DFT results

r²SCAN on HSE06 geometries predicts that a Se-on-O substitution (SeO) in monoclinic ZrO2 (charge -1, spin 1/2, on the O site with 3 Zr at a mean 2.09 Å, about C1 symmetry, nucleus: Zr with 7 O at 2.06 to 2.31 Å, 5.59 Å from the atom with the most spin) (remark: not checked against measurements) has an e²qQ/h (⁹¹Zr) of -25.4 MHz.